Within PET-OMAD-S (machine-learned potential), an atomically thin sheet of MoSTe is found to have a mean in-plane Young's modulus of the sheet of 106.3 N/m.
Within PBE, a V$_\text{Si}^{×}$ center (site 1 of 2) in ordered Ge$_{0.25}$Si$_{0.75}$O$_2$ [Cmmm] (24-atom cell, chemical potentials of the pure elements) is found to have a defect formation energy of 13.44 eV.
An O$_\text{i}^{×}$ center in ordered Sc$_{0.6}$In$_{0.4}$N [C2/m] (30-atom host supercell) was studied in HSE06, where its calculated widest gap near the Fermi level equals 2.293 eV and its calculated gap between filled and empty levels equals 2.293 eV.
Within LDA, a (001)-oriented surface of TiGeSi [C2/c] (8.6-Å-thick slab) is found to have a density of states within about 0.2 eV of the Fermi level of 0.809 states/eV per atom.
A (110)-oriented surface of B2 NiAl (16.2-Å-thick slab) was studied in WC, where its density of states within about 0.2 eV of the Fermi level equals 0.450 states/eV per atom.
A V$_\text{Ge}^{×}$ center in ordered Si$_{0.5}$Ge$_{0.125}$Sn$_{0.375}$ [P2] (32-atom host supercell) was studied in PBE, where its density of states within about 0.4 eV of the Fermi level equals 0.226 states/eV per atom.
ordered Ge$_{0.5}$Si$_{0.5}$O$_2$ [C2] was studied in GW (G0W0@PBE), where its calculated band gap equals 6.98 eV.
A neutral N vacancy (site 2 of 4) in Ge3Sn3N8 [C2] (28-atom cell, from the pure elements) was studied in r2SCAN (remark: doubtful: it includes the strain energy of another functional's geometry), where its defect formation energy equals 1.47 eV.
Within r2SCAN, a (110)-oriented surface of hieratite (K$_2$SiF$_6$) (5.7-Å-thick slab) is found to have a surface energy of 0.22 J/m2.
Within r2SCAN, the (100) surface of Ga3P2As [I-4m2] (7.7 Å film) is found to have a calculated band gap of 1.31 eV.
The (010) surface of AlAsN2O [Cc] (11.6 Å film) was studied in HSE06@PBE, where its calculated smallest direct gap equals 3.649 eV.
Within PBE, a slab cut parallel to the (110) plane of SrTe (roughly 9 Å in thickness, outermost Sr sites occupied by Pb) is found to have an electron affinity of 4.20 eV.